| compound | space group | functional | result |
|---|---|---|---|
| La2Ni2Ag3 | #12 | DFT (r2SCAN) | mean Bader atomic volume of lanthanum 22.1 Å^3; mean Bader atomic volume of nickel 17.2 Å^3; mean Bader atomic volume of silver 21.2 Å^3 |
| LiUO2(PO4)·4H2O | P4/n | r²SCAN+rVV10 | mean Bader atomic volume of lithium 3.1 Å^3; mean Bader atomic volume of uranium 15.1 Å^3; mean Bader atomic volume of hydrogen 1.8 Å^3; mean Bader atomic volume of phosphorus 2.8 Å^3; mean Bader atomic volume of oxygen 17.7 Å^3 |
| BaIn2Sn8 | #12 | DFT (r2SCAN) | mean Bader atomic volume of barium 31.6 Å^3; mean Bader atomic volume of indium 27.3 Å^3; mean Bader atomic volume of tin 31.1 Å^3 |
| SrNi4C2 | #65 | DFT (r2SCAN) | mean Bader atomic volume of strontium 17.6 Å^3; mean Bader atomic volume of nickel 10.8 Å^3; mean Bader atomic volume of carbon 12.4 Å^3 |
| MnGa2AlSe6 | #15 | DFT (r2SCAN) | mean Bader atomic volume of manganese 11.7 Å^3; mean Bader atomic volume of gallium 14.6 Å^3; mean Bader atomic volume of aluminum 5.7 Å^3; mean Bader atomic volume of selenium 29.9 Å^3 |
| Cs2Rb4ZnFeO5 | #8 | r²SCAN+U | mean Bader atomic volume of cesium 36.3 Å^3; mean Bader atomic volume of rubidium 25.7 Å^3; mean Bader atomic volume of zinc 15.1 Å^3; mean Bader atomic volume of iron 17.0 Å^3; mean Bader atomic volume of oxygen 18.6 Å^3 |
| Cs4Tl2O | #166 | DFT (r2SCAN) | mean Bader atomic volume of cesium 42.4 Å^3; mean Bader atomic volume of thallium 51.4 Å^3; mean Bader atomic volume of oxygen 18.4 Å^3 |
| Ni6ZnGa | #123 | DFT (r2SCAN) | mean Bader atomic volume of nickel 11.2 Å^3; mean Bader atomic volume of zinc 10.4 Å^3; mean Bader atomic volume of gallium 10.9 Å^3 |
| LaAlSe2 | Pm | DFT (r2SCAN) | mean Bader atomic volume of lanthanum 21.9 Å^3; mean Bader atomic volume of aluminum 14.5 Å^3; mean Bader atomic volume of selenium 31.7 Å^3 |
| AgTeCl | C2/m | r²SCAN+rVV10 | mean Bader atomic volume of silver 23.0 Å^3; mean Bader atomic volume of tellurium 34.5 Å^3; mean Bader atomic volume of chlorine 28.8 Å^3 |
| C14H11NO2S | #2 | r²SCAN+rVV10 | mean Bader atomic volume of carbon 10.6 Å^3; mean Bader atomic volume of hydrogen 6.2 Å^3; mean Bader atomic volume of oxygen 19.4 Å^3; mean Bader atomic volume of nitrogen 13.5 Å^3; mean Bader atomic volume of sulfur 6.0 Å^3 |
| RhCu4Zn | #12 | DFT (r2SCAN) | mean Bader atomic volume of rhodium 15.8 Å^3; mean Bader atomic volume of copper 11.5 Å^3; mean Bader atomic volume of zinc 11.3 Å^3 |
| ordered Hg0.5Cd0.5At2 | #115 | r²SCAN+rVV10 | mean Bader atomic volume of mercury 29.9 Å^3; mean Bader atomic volume of cadmium 24.7 Å^3; mean Bader atomic volume of astatine 51.3 Å^3 |
| Y2NiRhO6 | #12 | r²SCAN+U | mean Bader atomic volume of yttrium 12.7 Å^3; mean Bader atomic volume of nickel 8.3 Å^3; mean Bader atomic volume of rhodium 10.7 Å^3; mean Bader atomic volume of oxygen 11.7 Å^3 |
| ZrNb2 | #139 | DFT (r2SCAN) | mean Bader atomic volume of zirconium 17.6 Å^3; mean Bader atomic volume of niobium 20.8 Å^3 |
| Ba3Ag2N | #15 | DFT (r2SCAN) | mean Bader atomic volume of barium 32.4 Å^3; mean Bader atomic volume of silver 43.8 Å^3; mean Bader atomic volume of nitrogen 20.1 Å^3 |
| Mg2In8Ga | P4/mmm | DFT (r2SCAN) | mean Bader atomic volume of magnesium 8.5 Å^3; mean Bader atomic volume of indium 29.0 Å^3; mean Bader atomic volume of gallium 22.0 Å^3 |
| CaAg2CuF6 | P21/c | r²SCAN+U | mean Bader atomic volume of silver 19.0 Å^3; mean Bader atomic volume of calcium 11.3 Å^3; mean Bader atomic volume of copper 8.8 Å^3; mean Bader atomic volume of fluorine 13.2 Å^3 |
| CsInP2O7 | P21/c | DFT (r2SCAN) | mean Bader atomic volume of cesium 34.9 Å^3; mean Bader atomic volume of indium 11.3 Å^3; mean Bader atomic volume of phosphorus 2.8 Å^3; mean Bader atomic volume of oxygen 16.3 Å^3 |
| Ag3SeF | #14 | DFT (r2SCAN) | mean Bader atomic volume of silver 17.8 Å^3; mean Bader atomic volume of selenium 23.6 Å^3; mean Bader atomic volume of fluorine 12.4 Å^3 |
| MgNi4Rh | #216 | DFT (r2SCAN) | mean Bader atomic volume of magnesium 5.2 Å^3; mean Bader atomic volume of nickel 12.4 Å^3; mean Bader atomic volume of rhodium 18.4 Å^3 |
| Sr3Ni2P3 | #63 | DFT (r2SCAN) | mean Bader atomic volume of strontium 18.6 Å^3; mean Bader atomic volume of nickel 17.2 Å^3; mean Bader atomic volume of phosphorus 25.8 Å^3 |
| ScHf2N2 | #71 | DFT (r2SCAN) | mean Bader atomic volume of scandium 10.9 Å^3; mean Bader atomic volume of hafnium 16.8 Å^3; mean Bader atomic volume of nitrogen 12.9 Å^3 |
| CaMg2Ge | #129 | DFT (r2SCAN) | mean Bader atomic volume of calcium 16.0 Å^3; mean Bader atomic volume of magnesium 17.4 Å^3; mean Bader atomic volume of germanium 46.2 Å^3 |
| SrMg2AuGe | #107 | DFT (r2SCAN) | mean Bader atomic volume of strontium 20.2 Å^3; mean Bader atomic volume of magnesium 7.5 Å^3; mean Bader atomic volume of gold 41.9 Å^3; mean Bader atomic volume of germanium 39.4 Å^3 |
| PbMgF4 | Cmc21 | DFT (r2SCAN) | mean Bader atomic volume of lead 20.5 Å^3; mean Bader atomic volume of magnesium 4.4 Å^3; mean Bader atomic volume of fluorine 14.0 Å^3 |
| NpO(SO4) | #15 | r²SCAN+U | mean Bader atomic volume of neptunium 17.6 Å^3; mean Bader atomic volume of sulfur 3.5 Å^3; mean Bader atomic volume of oxygen 18.0 Å^3 |
| ordered Ba0.2Sr0.8FeO3 | #123 | r²SCAN+U | mean Bader atomic volume of barium 19.6 Å^3; mean Bader atomic volume of strontium 15.1 Å^3; mean Bader atomic volume of iron 6.8 Å^3; mean Bader atomic volume of oxygen 11.8 Å^3 |
| Tl2CaNpS4 | P2/m | r²SCAN+rVV10 | mean Bader atomic volume of thallium 29.9 Å^3; mean Bader atomic volume of calcium 13.3 Å^3; mean Bader atomic volume of neptunium 19.3 Å^3; mean Bader atomic volume of sulfur 29.4 Å^3 |
| AgCu3Mn4O12 | #204 | r²SCAN+U | mean Bader atomic volume of silver 13.6 Å^3; mean Bader atomic volume of copper 8.9 Å^3; mean Bader atomic volume of manganese 6.6 Å^3; mean Bader atomic volume of oxygen 10.1 Å^3 |
| Dy2Mo3Si4 | #14 | DFT (r2SCAN) | mean Bader atomic volume of dysprosium 15.3 Å^3; mean Bader atomic volume of molybdenum 16.7 Å^3; mean Bader atomic volume of silicon 17.4 Å^3 |
| CaY2O2 | #139 | r²SCAN+rVV10 | mean Bader atomic volume of calcium 29.1 Å^3; mean Bader atomic volume of yttrium 35.4 Å^3; mean Bader atomic volume of oxygen 15.1 Å^3 |